Computed values

r²SCAN+rVV10 gives benzene adsorbed on hydroxylated monoclinic ZrO2(-111), with 4.5 bridging OH per nm² (molecularly adsorbed at 0.75 per nm²) a minimum C-Zr distance between adsorbate C and surface Zr of 3.05 Å.